{"compound": "non-crystalline InGaZnO4", "system": "O atom (bonded to 2 In, 1 Ga and 1 Zn; 3.24 Å from the defect) at an O vacancy holding one H (charge +1; as H on metal; the missing O was bonded to 2 Ga and 1 Zn; nearest metals Zn at 2.2 Å, Ga at 2.2 Å, Ga at 2.4 Å, Zn at 2.8 Å and Ga at 3.2 Å)", "method": "DFT (r2SCAN)", "remark": "not checked against measurements; a learned potential made the glass; without the cell's charged background, about 0.2 eV higher per unit of positive charge; with the core hole its sign may differ", "initial-state O 1s binding energy relative to the average for oxygen in the defect-free film [eV]": 0.56, "initial-state O 1s core-level binding energy shift relative to the same atom in the defect-free structure [eV]": 0.19}
{"compound": "amorphous In-Ga-Zn oxide (In:Ga:Zn = 5:1:3)", "system": "O atom (bonded to 3 In; 2.77 Å from the defect) at an O vacancy holding one H (charge +1; as H on metal; the missing O was bonded to 3 In and 1 Zn; nearest metals In at 2.0 Å, In at 2.2 Å, Zn at 2.2 Å, In at 2.7 Å and In at 3.5 Å)", "method": "DFT (r2SCAN)", "remark": "not checked against measurements; a learned potential made the glass; without the cell's charged background, about 0.2 eV higher per unit of positive charge; with the core hole its sign may differ", "initial-state O 1s binding energy relative to the average for oxygen in the defect-free film [eV]": -0.13, "initial-state O 1s core-level binding energy shift relative to the same atom in the defect-free structure [eV]": -0.09}
{"compound": "amorphous oxide of In and Zn in the atomic ratio 2:1", "system": "O atom (bonded to 3 In; 3.50 Å from the defect) at interstitial H (charge -1; as a hydroxyl; nearest metals Zn at 2.6 Å, In at 2.7 Å, In at 2.8 Å, Zn at 2.9 Å and In at 3.1 Å)", "method": "DFT (r2SCAN)", "remark": "not checked against measurements; a learned potential made the glass; it may ionize in a larger cell; metals trap two of the electrons, and in HSE06 such forms are almost never as stable as charge +1; without the cell's charged background, about 0.2 eV higher per unit of positive charge; with the core hole its sign may differ", "initial-state O 1s binding energy relative to the average for oxygen in the defect-free film [eV]": -0.22, "initial-state O 1s core-level binding energy shift relative to the same atom in the defect-free structure [eV]": -0.03}
{"compound": "amorphous oxide of In and Zn in the atomic ratio 1:5", "system": "O atom (bonded to 4 Zn; 3.17 Å from the defect) at an O vacancy holding one H (charge -1; as H on metal; the missing O was bonded to 4 Zn; nearest metals Zn at 1.8 Å, Zn at 1.9 Å, Zn at 2.1 Å, Zn at 2.7 Å and Zn at 3.1 Å)", "method": "DFT (r2SCAN)", "remark": "not checked against measurements; a learned potential made the glass; it may ionize in a larger cell; metals trap two of the electrons, and in HSE06 such forms are almost never as stable as charge +1; without the cell's charged background, about 0.2 eV higher per unit of positive charge; with the core hole its sign may differ", "initial-state O 1s binding energy relative to the average for oxygen in the defect-free film [eV]": 0.41, "initial-state O 1s core-level binding energy shift relative to the same atom in the defect-free structure [eV]": 0.13}